Simulation summary

We ran PBEsol+DMFT on L12 InNi3 and found that its largest paramagnetic-state d-shell local moment at long times is 0.199 μB, its largest equal-time local magnetic moment of any d shell is 1.000 μB and its quasiparticle mass renormalisation is 1.893. We ran PBEsol+DMFT on the V-Pd-Pt compound VPd2Pt in P4/mmm, No. 123 and found that its largest paramagnetic-state d-shell local moment at long times is 1.476 μB, its largest equal-time local magnetic moment of any d shell is 2.297 μB and its quasiparticle mass renormalisation is 2.285. When Ti5Mn3Ge4 (titanium manganese germanide) in C2/m, No. 12 is calculated with PBEsol+DMFT, the largest paramagnetic-state d-shell local moment at long times is 2.515 μB and the largest equal-time local magnetic moment of any d shell is 2.952 μB. We ran PBEsol+DMFT on TiCo2Al2 in I4/mmm (at 2 GPa) and found that its largest paramagnetic-state d-shell local moment at long times is 0.548 μB, its largest equal-time local magnetic moment of any d shell is 1.657 μB and its quasiparticle mass renormalisation is 1.861. We ran PBEsol+DMFT on the Co-Pd-Ag-In compound CoPdAgIn in Pmmm, No. 47 (+3% shear, axes [001] and [010]) and found that its largest paramagnetic-state d-shell local moment at long times is 1.637 μB, its largest equal-time local magnetic moment of any d shell is 1.856 μB and its quasiparticle mass renormalisation is 7.393. We ran PBEsol+DMFT on IrCoSi2 (iridium cobalt silicide) in Pmn21, No. 31 and found that its largest paramagnetic-state d-shell local moment at long times is 0.138 μB, its largest equal-time local magnetic moment of any d shell is 1.341 μB and its quasiparticle mass renormalisation is 1.179. When Y2NiGe (yttrium nickel germanide) in Amm2, No. 38 is calculated with PBEsol+DMFT, the largest paramagnetic-state d-shell local moment at long times is 0.041 μB, the largest equal-time local magnetic moment of any d shell is 1.021 μB and the quasiparticle mass renormalisation is 1.079. We ran PBEsol+DMFT on ScTiV2P2 (scandium titanium vanadium phosphide) in I4mm, No. 107 (at the lattice parameters of ScZrV2P2) and found that its largest paramagnetic-state d-shell local moment at long times is 0.155 μB, its largest equal-time local magnetic moment of any d shell is 1.822 μB and its quasiparticle mass renormalisation is 1.211.